## Gd-In compound GdIn [#123]
r2SCAN results
DOS at the Fermi level: 0.60 per eV per atom

## La-Au-Bi compound LaAuBi2 [#139]
r2SCAN+rVV10 results
DOS at the Fermi level: 0.40 per eV per atom

## Y3AuGa3Ge2 [P-62m]
r2SCAN results
DOS at the Fermi level: 0.47 per eV per atom

## Ti-Nb-Rh compound TiNb2Rh9 [#123]
r2SCAN results
DOS at the Fermi level: 0.53 per eV per atom

## Ni-Rh-Pt compound NiRh4Pt5 [#47]
r2SCAN results
DOS at the Fermi level: 1.41 per eV per atom

## Rh-Ir-Pt compound Rh3Ir3Pt [#148]
r2SCAN results
DOS at the Fermi level: 1.08 per eV per atom

## lanthanum magnesium germanide LaMgGe [#129]
r2SCAN results
DOS at the Fermi level: 0.30 per eV per atom

## tantalum manganese phosphide TaMnP [#62]
r2SCAN results
DOS at the Fermi level: 0.49 per eV per atom

## Pd-Ag-Au compound Pd2Ag6Au [#136]
r2SCAN results
DOS at the Fermi level: 0.32 per eV per atom

## nickel platinum antimonide NiPtSb [#11]
r2SCAN results
DOS at the Fermi level: 0.33 per eV per atom

## Y-Co-Cu compound Y2CoCu [#38]
r2SCAN results
DOS at the Fermi level: 0.70 per eV per atom

## V-Fe-Pt compound VFePt6 [#123]
r2SCAN results
DOS at the Fermi level: 0.71 per eV per atom

## Ni-Ir-Ga compound NiIr5Ga6 [#10]
r2SCAN results
DOS at the Fermi level: 0.29 per eV per atom

## Ba4Pd2O [I4/mmm]
r2SCAN results
DOS at the Fermi level: 0.64 per eV per atom

## Rh-Pt-Sn compound RhPtSn2 [#164]
r2SCAN results
DOS at the Fermi level: 0.38 per eV per atom

## Nb-Pt-Ga compound Nb3Pt4Ga2 [#12]
r2SCAN results
DOS at the Fermi level: 0.31 per eV per atom

## Rh-Au-Al compound Rh2AuAl [#123]
r2SCAN results
DOS at the Fermi level: 0.67 per eV per atom

## Ti-V-Ru compound Ti3VRu4 [#47]
r2SCAN results
DOS at the Fermi level: 0.35 per eV per atom

## Y-Ru-Pt compound Y2Ru3Pt [#166]
r2SCAN results
DOS at the Fermi level: 0.52 per eV per atom

## calcium indium germanide Ca4InGe [#15]
r2SCAN results
DOS at the Fermi level: 0.22 per eV per atom

## Zr2NbRu3 [Cmmm]
r2SCAN results
DOS at the Fermi level: 0.61 per eV per atom

## palladium indium silicide Pd2InSi [#59]
r2SCAN results
DOS at the Fermi level: 0.28 per eV per atom

## Ca-Ga-Al compound Ca3Ga5Al6 [#59]
r2SCAN results
DOS at the Fermi level: 0.26 per eV per atom

## RhPtZn [Cm]
r2SCAN results
DOS at the Fermi level: 0.52 per eV per atom